Computed values

Within rVV10, 2H-tantalum disulfide is found to have a minimum optical phonon frequency ω_min at the Γ point (imaginary modes negative) of 25.14 cm-1.